Simulation summary

With r²SCAN, we obtain for MnCu5 [Cmmm, orthorhombic] a mean atomic volume of 12.0 A^3/atom. Calculations on NASICON-type NaTi2(AsO4)3 with r²SCAN yield a mean atomic volume of 14.1 A^3/atom. With r²SCAN, we obtain for CaLaPd5Ga2 [P4/mmm, tetragonal] a mean atomic volume of 18.7 A^3/atom. Calculations on Sc2Mg2CuAgAu2 [P-4m2, tetragonal] with r²SCAN yield a mean atomic volume of 17.9 A^3/atom. Calculations on GdYPt4Sn2 [P-6m2, hexagonal] with r²SCAN yield a mean atomic volume of 20.3 A^3/atom. With r²SCAN, we obtain for VCrRh2 [P4/mmm, tetragonal] a mean atomic volume of 13.5 A^3/atom. With r²SCAN, we obtain for Ti5Co3 [P4/mmm] a mean atomic volume of 14.2 A^3/atom. Calculations on VCrIrSi [F-43m, cubic] with r²SCAN yield a mean atomic volume of 12.4 A^3/atom. With r²SCAN, we obtain for Y2NiAu3Ga4 [P-4m2, tetragonal] a mean atomic volume of 18.7 A^3/atom. Calculations on FrAm(PO4)2 [C2/m, monoclinic] with r²SCAN yield a mean atomic volume of 18.1 A^3/atom. Calculations on Zr6RhGe2 [P-62m, hexagonal] with r²SCAN yield a mean atomic volume of 20.1 A^3/atom. Calculations on ScNiSi3 [Cmmm, orthorhombic] with r²SCAN yield a mean atomic volume of 15.1 A^3/atom. With r²SCAN, we obtain for Hf5Rh4Zn [P4/mmm, tetragonal] a mean atomic volume of 17.3 A^3/atom. With r²SCAN, we obtain for TaAgAu2 [P4/mmm, tetragonal] a mean atomic volume of 17.4 A^3/atom. Calculations on Y4ZnIn3 [P4/mmm, tetragonal] with r²SCAN yield a mean atomic volume of 25.4 A^3/atom. Calculations on Nb2WFe5B2 [P4/mbm, tetragonal] with r²SCAN yield a mean atomic volume of 11.4 A^3/atom. With r²SCAN, we obtain for NbVNi [Amm2, orthorhombic] a mean atomic volume of 13.8 A^3/atom. Calculations on Mg2NiRuGe2 [Ibam, orthorhombic] with r²SCAN yield a mean atomic volume of 16.4 A^3/atom. With r²SCAN, we obtain for Hf4Rh5Ir [C2/m] a mean atomic volume of 16.4 A^3/atom. With r²SCAN, we obtain for Ag5ClF4 [I4/m, tetragonal] a mean atomic volume of 15.9 A^3/atom. Calculations on Pd4AuSb [C2/m, monoclinic] with r²SCAN yield a mean atomic volume of 16.2 A^3/atom. Calculations on La4In3Sn [I4/mmm, tetragonal] with r²SCAN yield a mean atomic volume of 30.9 A^3/atom. With r²SCAN, we obtain for Fe3Rh13 [Amm2, orthorhombic] a mean atomic volume of 13.5 A^3/atom. With r²SCAN, we obtain for Fr2TlPdF6 [Fm-3m, cubic] a mean atomic volume of 20.4 A^3/atom. Calculations on Hf5CoRu4 [P4/mmm, tetragonal] with r²SCAN yield a mean atomic volume of 16.7 A^3/atom. With r²SCAN, we obtain for Ca2IrPtAl4 [Amm2, orthorhombic] a mean atomic volume of 20.1 A^3/atom. With r²SCAN, we obtain for YSc2MgCu4 [R-3m] a mean atomic volume of 17.6 A^3/atom. With r2SCAN+rVV10, we obtain for Cs2HgUCl6 [P2_1/m, monoclinic] a mean atomic volume of 35.6 A^3/atom. Calculations on ZrNiRhIn [F-43m, cubic] with r²SCAN yield a mean atomic volume of 16.3 A^3/atom. With r²SCAN, we obtain for Ba2AgAl2 [C2/c] a mean atomic volume of 31.5 A^3/atom. With r2SCAN+rVV10, we obtain for Ba2TeBr2 [P-3m1] a mean atomic volume of 39.7 A^3/atom. With r²SCAN, we obtain for La2Ir4AlSi3 [P-4m2, tetragonal] a mean atomic volume of 17.8 A^3/atom.